Calculated properties

[SCAN] trigonal Mn3Zr2Hf (P-3m1), NSP calculation (remark: doubtful: it includes the strain energy of another functional's geometry): energy referenced to the solution from a ferromagnetic initial guess = 150.8 meV per Mn atom
[DFT (r2SCAN)] rhombohedral SnInPd4Mn2 (R-3m), (0001)-layered antiferromagnetic order (remark: doubtful: it includes the strain energy of another functional's geometry): energy referenced to the solution from a ferromagnetic initial guess = 11.98 meV per Mn atom